Calculated properties

Q: What does harmonic transition-state theory on r²SCAN+rVV10//rev-vdW-DF2 give for the decomposition of surface-bound CH₃CHCHCH₂ to surface-bound CH₂CHCHCH₂ and hydrogen adatom on Ru(0001) (remark: the same calculation in rev-vdW-DF2 missed its lab check on barriers)?
A: The log10 of the forward rate coefficient in s⁻¹ at 200 °C is 11.8, the log10 of the forward rate coefficient in s⁻¹ at 300 °C is 11.9, the log10 of the forward rate coefficient in s⁻¹ at 400 °C is 12.0 and the log10(k_rev/s⁻¹) at 300 °C, per site at unit coverages is 6.4.